Calculated properties

formula & symmetry & system & theory & calculated electronic band gap [eV] & experiment \\
\hline
CdF2 & P42/mnm & (110) surface, 18.1 Å film & DFT (r2SCAN) & 3.04 & bulk CdF2 (cubic fluorite, Fm-3m): band gap = 8.0 eV \\